Simulation summary

- 180° domain wall parallel to (21-30) in Al<sub>0.583</sub>Ga<sub>0.417</sub>N (wurtzite, P6_3mc), IDB* domain wall, kink-to-kink distance 2½ cells, step carried by the kinks already present, one random site decoration over 216 sites: r²SCAN+rVV10 mean Al bond length inside a domain 1.892 Å, mean Ga bond length inside a domain 1.942 Å, d<sub>mean</sub>(Al) at the domain wall 1.886 Å, d<sub>mean</sub>(Ga) at the domain wall 1.935 Å